{"formula": "N vacancy near the SiO2/Al0.25Ga0.75N interface, polar faces of Al0.25Ga0.75N", "case": "5.8 Å deep in Al0.25Ga0.75N from interface 2, the N-polar (000-1) face of Al0.25Ga0.75N in contact with SiO2, coordinated by 2 Al and 2 Ga", "xc": "TASK", "remark": "one site in one model; includes a wider rearrangement of the stack; the same calculation in HSE06 missed its lab check", "ε(+1/0) − E_VBM, Al0.25Ga0.75N [eV]": 2.95, "ε(0/-1) − E_VBM, Al0.25Ga0.75N [eV]": 3.17}
{"formula": "interstitial H near the interface of Si3N4 on the polar faces of Al0.25Ga0.75N", "case": "0.1 Å into the amorphous Si3N4 from interface 2, the N face, (000-1), of Al0.25Ga0.75N against Si3N4, bonded to 1 N at charge +1, bonded to 1 Si at charge -1", "xc": "TASK", "remark": "one site in one model; the same calculation in HSE06 missed its lab check", "ε(+1/-1) − E_VBM, Al0.25Ga0.75N [eV]": 2.81}
{"formula": "gallium on the aluminum site near the Al2O3/Al0.25Ga0.75N(0001) interface", "case": "a-Al2O3/Al0.25Ga0.75N(000-1) N-face, interface 2, 0.9 Å into the a-Al2O3, site bonded to 1 N and 3 O", "xc": "HSE", "remark": "one site in one model; one charge is only metastable; the glass itself may hold the carrier; this method missed its lab check", "ε(+1/0) − E_VBM, Al0.25Ga0.75N [eV]": -0.41, "conduction band minimum of Al0.25Ga0.75N minus the (+1/0) charge transition level [eV]": 4.12, "E(+1/0) − EV, with EV of amorphous Al2O3 [eV]": 0.54, "depth of the (+1/0) defect level below the conduction band edge of amorphous Al2O3 [eV]": 4.89}